Calculated properties

Within transition-state theory on r2SCAN-D4//PBE0-D3(BJ), the gas-phase reaction Ru(Me-amd)2 + H2O → Ru(OH)(Me-amd) + HMe-amd (Me-amd: N,N'-dimethylacetamidinato) (remark: not checked against measurements; the saddle lies below the separated products; the barrier from the reactants' complex may be much higher) is found to have a log10 k_eff (s⁻¹) per molecule at 100 Pa co-reactant pressure and 300 °C of -1.2 and a log10 k_eff (s⁻¹) per molecule at 100 Pa co-reactant pressure and 400 °C of 0.4.